First-principles data

An O atom (neighbours Ga at 1.97 Å (which has 5 O), In at 2.07 Å (5 O), In at 2.08 Å (5 O)) in amorphous form of InGaZnO4 (no defects, quench #2, broadening = 1 eV, energy calibrated to expt. ZnO peak) was studied in r²SCAN with a full core hole (remark: such values missed their lab check; a learned potential made the glass), where its O K-edge XANES onset energy at σ = 0.25 Mb equals 531.34 eV, its centroid energy of the O K-edge absorption spectrum between 528 and 548 eV equals 538.61 eV, its O K-edge XAS peak position (1st of 3 peaks) equals 532.9 eV, its absorption peak position E_peak at the O K edge (peak 2 of 3) equals 540.5 eV and its O K-edge XAS peak energy E_peak (3rd of 3) equals 546.4 eV.